{"formula": "Ca2PtSi3", "sg": "Fmmm", "xc": "r2SCAN", "remark": "metallic, and in good metals electrons carry most of the heat", "B/G": 1.60, "v_l [km s⁻¹]": 5.57, "transverse speed of sound [km s⁻¹]": 3.25, "average acoustic velocity [km s⁻¹]": 3.61, "T_D [K]": 391, "minimum lattice thermal conductivity κ_min [W/(m K)]": 0.89}
{"formula": "K₂Na₂ThO₄", "sg": "C2/m, no. 12", "xc": "HSE06", "calculated band gap E_g [eV]": 3.4}
{"formula": "Ba3Pt4Zn2In2", "sg": "P-3m1", "xc": "r2SCAN", "(ρλ)_max (worst transport axis) [×10⁻¹⁶ Ω m²]": 47.4}
{"formula": "Y2NiRh4B4", "sg": "Fmmm", "xc": "r2SCAN", "optical dielectric constant (real part, 633 nm)": -0.14, "dielectric loss factor ε″ at 633 nm wavelength": 20}
{"formula": "Sc₄CoRhCu₂", "sg": "R-3m, no. 166", "xc": "r2SCAN", "nearest-neighbour bond length d(Sc–Cu) [Å]": 2.73, "nearest-neighbour bond length d(Sc–Co) [Å]": 2.76, "nearest-neighbour bond length d(Sc–Rh) [Å]": 2.79}
{"formula": "YPtAg₂", "sg": "I4/mmm, no. 139", "xc": "r2SCAN", "interband contribution to ε_2 at 0.5 eV": 16, "interband contribution to ε_2 at 0.75 eV": 13, "interband contribution to ε_2 at 1 eV": 15, "interband contribution to ε_2 at 1.25 eV": 13, "interband contribution to ε_2 at 1.5 eV": 13, "interband contribution to ε_2 at 2 eV": 18}
{"formula": "C23H45N3O3", "sg": "P1", "xc": "r2SCAN+rVV10", "nitrogen 2p occupation number per atom": 3.8, "centroid of the occupied N 2p PDOS (E_VBM = 0) [eV]": -4.81}
{"formula": "Y₆Sb₅S", "sg": "C2/m, no. 12", "xc": "r2SCAN+rVV10", "yttrium 4d occupation number per atom": 2.0, "antimony 5s occupation number per atom": 1.5, "DOS-weighted average of E − E_F over occupied Sb 5s states [eV]": -9.61, "antimony 5p occupation number per atom": 3.9, "DOS-weighted average of E − E_F over occupied Sb 5p states [eV]": -2.73, "sulfur 3p occupation number per atom": 4.8}
{"formula": "NiP₅O₁₄", "sg": "P2₁/c, no. 14", "xc": "r2SCAN+U shifted to the HSE06 gap", "long-wavelength refractive index": 2.15, "clamped-ion dielectric permittivity ε(∞)": 4.62, "refractive index at 589 nm": 1.46, "Δn(λ → ∞)": 0.558, "birefringence (λ = 589 nm)": 0.305, "photon energy at which the direct absorption coefficient reaches 1 μm⁻¹ [eV]": 0.89}
{"formula": "La7GeN5", "sg": "Cmcm", "xc": "r2SCAN", "⟨V_Bader⟩(La) [Å3]": 22.2, "⟨V_Bader⟩(Ge) [Å3]": 34.1, "⟨V_Bader⟩(N) [Å3]": 17.0}
{"formula": "BaSn2S3", "sg": "P21/m", "xc": "HSE06", "calculated direct band gap [eV]": 1.85, "calculated band gap including spin-orbit coupling [eV]": 1.83, "calculated minimum direct band gap with spin-orbit coupling [eV]": 1.83}
{"formula": "CeNi₂P₂", "sg": "I4/mmm, no. 139", "xc": "r2SCAN", "principal component of the electric field gradient at the nickel site [×10²¹ V/m²]": 1.86, "(V_xx − V_yy)/V_zz at the Ni site": 0.01, "magnitude of e²qQ/h at the Ni site [MHz]": 7.28, "highest NQR transition frequency for Ni [MHz]": 3.64, "principal component of the electric field gradient at the phosphorus site [×10²¹ V/m²]": 7.09, "(V_xx − V_yy)/V_zz at the P site": 0.00}